DFT results

hydroxylated β-Ga2O3(010) surface with 5.8 terminal and 5.8 bridging OH groups per nm², surface Ga atom (bonded to 5 O, and to N of the adsorbate; 1.6 Å below the adsorbate-free surface's top heavy atom) beside the adsorbed product of the step O-H* + ZrCp(NMe2)3 → O-Zr(C5H5)(NMe2)2* + HNMe2, 0.73 nm⁻² coverage | r2SCAN+rVV10 (remark: the product may have lower forms) | smallest bonded Ga–O distance: 1.92 angstrom | largest bonded Ga–O distance: 2.15 angstrom | r(Ga_surf–N_ads): 2.11 angstrom